[ωB97X-D3(BJ)] post-reaction complex of the ligand exchange Al(CH3)2Cl + TiCl4 → Al(CH3)Cl2 + Ti(CH3)Cl3 in the gas phase, singlet spin state: distance between the Al and C atoms whose bond is broken in the reaction = 4.04 Å, Al-C Mayer bond order (bond broken by the reaction) = 0.00, distance between the Ti and Cl atoms whose bond is broken in the reaction = 2.51 Å, Ti-Cl Mayer bond order (bond broken by the reaction) = 0.56, Al–Cl distance (bond formed in the reaction) = 2.23 Å, aluminum-chlorine bond order from Mayer analysis for the bond that the reaction forms = 0.71
[ωB97X-D3(BJ)] Ti(CH3)Cl3 + Al(C2H5)3 → Ti(C2H5)Cl3 + Al(C2H5)2(CH3) TS (ligand exchange, gas phase), singlet channel, step 1 out of 2: Al–C distance (bond formed in the reaction) = 2.63 Å, aluminum-carbon bond order from Mayer analysis for the bond that the reaction forms = 0.14
[ωB97X-D3(BJ)] reactant-side complex (gas-phase insertion, Al(CH3)2Cl + SiHCl → Al(SiHClCH3)(CH3)Cl), singlet spin state: distance between the Al and C atoms whose bond is broken in the reaction = 1.94 Å, Al-C Mayer bond order (bond broken by the reaction) = 1.12, Al–Si distance (bond formed in the reaction) = 3.20 Å, aluminum-silicon bond order from Mayer analysis for the bond that the reaction forms = 0.04, Si–C distance (bond formed in the reaction) = 4.08 Å, silicon-carbon bond order from Mayer analysis for the bond that the reaction forms = 0.00
[ωB97X-D3(BJ)] post-reaction complex of the ligand exchange Al(C2H5)2(CH3) + Zn(C2H5)2 → Al(C2H5)3 + Zn(C2H5)(CH3) in the gas phase, singlet spin state: distance between the Al and C atoms whose bond is broken in the reaction = 2.17 Å, Al-C Mayer bond order (bond broken by the reaction) = 0.51, distance between the Zn and C atoms whose bond is broken in the reaction = 3.72 Å, Zn-C Mayer bond order (bond broken by the reaction) = 0.00, Al–C distance (bond formed in the reaction) = 1.97 Å, aluminum-carbon bond order from Mayer analysis for the bond that the reaction forms = 1.07